the Ca₂LaGeN(100) surface (P4/mbm) was studied in DFT (r2SCAN), where its IP equals 2.02 eV.
CuAuInAlTe₄ (I4̄) was studied in DFT (r2SCAN), where its formation energy from the elements equals -0.36 eV/atom.
the WMoTe₄(201) surface (Cm) was studied in DFT (r2SCAN) (remark: may be polar), where its γ_surf equals 0.55 J/m2.
Within hybrid DFT (HSE06), SnGeTe2 (P21/m) is found to have a calculated Eg^dir of 0.49 eV.
Within r2SCAN, from the optical spectrum, LiPt₂Ga₄ (R3̄m) is found to have a plasma frequency ωp of the free electrons of 7.84 eV.
Within DFT (r2SCAN), Th₃As₄ (I4̄3d) is found to have a density ρ of 9.37 g cm⁻³, an energy above the lowest-energy combination of other phases of -115 meV per atom and a crystal binding energy relative to isolated atoms of 5.74 eV/atom.
the Ni₄BeSi(001) surface (P4mm) was studied in DFT (r2SCAN), where its γ_surf equals 2.14 J/m2.
Sr3SnI2 (C2/m) (temperature: 900, bands: hse06, carriers: electrons, doping: 19) was studied in perturbation theory (r2SCAN), where its optical dielectric constant (AMSET input) equals 7.8.